r2SCAN meta-GGA gives Zr4GaAl in P4/mcc a Bader partial charge averaged over Zr sites of 0.73 e, a Bader partial charge averaged over Ga sites of -1.56 e and a Bader partial charge averaged over Al sites of -1.37 e.